Calculated properties

We ran r2SCAN+rVV10 on a nanosheet of GeBi2Te4 (biaxially strained in-plane by +3%) (remark: doubtful) and found that its E_vac − E_CBM is 4.70 eV.
When a (100) slab of In2GaSb3 (I-4m2, no. 119) (4.6-Å-thick slab) is calculated with DFT (PBE), the mean nearest-neighbor separation is 2.744 Å, the vertical distance between the film's topmost and bottommost nuclei is 3.273 Å and the minimum interatomic distance is 2.648 Å.
When HfZr3O8 (I-42m, no. 121) is calculated with HSE06@PBE, the calculated largest gap near EF is 6.158 eV and the calculated energy separation between the highest filled and lowest empty states is 6.158 eV.
When VCoAg (Imm2, no. 44) is calculated with DFT (PBE) (remark: doubtful), the aggregate shear-wave velocity VS is 2.080 km s⁻¹ and the Debye temperature ΘD from the average sound velocity is 290.7 K.